Simulation summary

4H-silicon carbide, Sc-C pair (Sc(Si)–C(i)), at a cubic (k) Si lattice site, total spin moment 0 μB in the +3 charge state and 1 μB in the +2 charge state by DD-r2SCAN (remark: the same atoms are lower as another defect; one charge is never the lowest (negative U); an unsure charge correction; such values missed their lab check) → vertical photoluminescence energy for electron capture at charge +3 2.62 eV, E_abs for hole photoemission to the valence band from q = +3 (vertical) 0.88 eV
wurtzite aluminum nitride (P63mc), Mg-vacancy pair (Mg(Al)–V(Al)), net magnetization 3 μB (q = -1), 2 μB (q = -2) by HISS (remark: the spin is unsure; the pair isn't bound at some charges; such values missed their lab check) → vertical photoluminescence energy for electron capture at charge -1 3.02 eV, E_opt (vertical), electron photoionization to the conduction band from charge -2 4.66 eV, vertical emission energy for recombination of a valence band hole with the defect in charge state -2 1.96 eV, E_abs for hole photoemission to the valence band from q = -1 (vertical) 3.60 eV